Computed values

- a regular Zn-O bond near the interface of amorphous HfO2 on amorphous InGaZn4O7, 0.2 Å into the amorphous HfO2 from interface 1, total charge 0, reaction: among the atoms of Zn-O + H2O, a step that breaks O-Hf and O-H and forms Ga-O, Zn-O, Zn-O, O-Hf and O-H: r²SCAN+rVV10 + transition-state theory with a kT/h prefactor (remark: one path at one site in one model; a more direct path may be much lower; not checked against measurements) log10 of the zero-point-corrected forward rate per second (at 125 °C) 4.9, log10 of the zero-point-corrected forward rate per second (at 400 °C) 8.4
- threefold-coordinated Ga with a dangling bond, bonded to two As and one O, near the interface of Al₂O₃ on the cation-terminated In₀.₅Ga₀.₅As(001) surface, 0.5 Å into the In0.5Ga0.5As from interface 2, the lower cation-terminated (001) face of In0.5Ga0.5As against Al2O3, total charge 0, reaction: Ga-H → bare Ga + H in a nearby bond: HSE06 + transition-state theory with a kT/h prefactor (remark: one path at one site in one model; the bonds that change differ from those named; not checked against measurements) log10 of the zero-point-corrected forward rate per second (at 125 °C) -1.0, log10 of the zero-point-corrected forward rate per second (at 400 °C) 4.9
- an N dangling bond (backed by two Si) near the interface of Si3N4 on the polar faces of GaN, 5.2 Å into the amorphous Si3N4 from interface 1, the Ga face, (0001), of GaN against Si3N4, total charge 0, reaction: N• + H2 → N-H + H: r²SCAN + transition-state theory with a kT/h prefactor (remark: one path at one site in one model; not checked against measurements) log10 of the zero-point-corrected forward rate per second (at 125 °C) 6.7, log10 of the zero-point-corrected forward rate per second (at 400 °C) 9.5, log10 of the zero-point-corrected reverse rate per second (at 125 °C) 5.0, log10 of the zero-point-corrected reverse rate per second (at 400 °C) 8.5
- O vacancy near the SiO₂/polar-GaN interfaces, 3.0 Å into the amorphous SiO2 from interface 1, the Ga face, (0001), of GaN against SiO2, total charge 0, reaction: Si-Si + H2 → Si-H + H-Si: r²SCAN+rVV10 + transition-state theory with a kT/h prefactor (remark: one path at one site in one model; may include a change elsewhere in the stack; not checked against measurements) log10 of the zero-point-corrected forward rate per second (at 125 °C) -19.5, log10 of the zero-point-corrected forward rate per second (at 400 °C) -6.0, log10 of the zero-point-corrected reverse rate per second (at 125 °C) -18.7, log10 of the zero-point-corrected reverse rate per second (at 400 °C) -5.6
- O vacancy near the interface of SiO2 on relaxed Si0.25Ge0.75(001), 0.1 Å into the Si0.25Ge0.75 from interface 1, total charge 0, reaction: Si-Si + H2 → Si-H + H-Si: RPBE + transition-state theory with a kT/h prefactor (remark: one path at one site in one model; the reactants have a lower arrangement; not checked against measurements) log10 of the zero-point-corrected forward rate per second (at 125 °C) -5.5, log10 of the zero-point-corrected forward rate per second (at 400 °C) 2.2
- a-HfO₂/a-In₂O₃ interface with a nearby oxygen vacancy, 1.0 Å into the amorphous HfO2 from interface 1, total charge +2, reaction: among the atoms of H in the O vacancy + H on a nearby anion, a step that breaks In-H, Hf-H and O-H and forms In-H, Hf-H and O-H: HSE06 + transition-state theory with a kT/h prefactor (remark: one path at one site in one model; a more direct path may be much lower; not checked against measurements) log10 of the zero-point-corrected forward rate per second (at 125 °C) -7.5, log10 of the zero-point-corrected forward rate per second (at 400 °C) 1.1, log10 of the zero-point-corrected reverse rate per second (at 125 °C) -7.4, log10 of the zero-point-corrected reverse rate per second (at 400 °C) 1.1
- a-HfO₂/a-SiO₂ interface with a nearby oxygen vacancy, 2.0 Å into the amorphous HfO2 from interface 1, total charge +2, reaction: H in the O vacancy + H on a nearby anion → the vacancy + H2: r²SCAN + transition-state theory with a kT/h prefactor (remark: one path at one site in one model; may include a change elsewhere in the stack; not checked against measurements) log10 of the zero-point-corrected forward rate per second (at 125 °C) 3.0, log10 of the zero-point-corrected forward rate per second (at 400 °C) 7.3
- V_O near the orthorhombic Hf₀.₅Zr₀.₅O₂(100)/amorphous Al₂O₃ interface, 0.7 Å into the amorphous Al2O3 from interface 1, total charge +2, reaction: H in the O vacancy + H on a nearby anion → the vacancy + H2: r²SCAN + transition-state theory with a kT/h prefactor (remark: one path at one site in one model; the reactants have a lower arrangement; not checked against measurements) log10 of the zero-point-corrected forward rate per second (at 125 °C) 8.2, log10 of the zero-point-corrected forward rate per second (at 400 °C) 10.4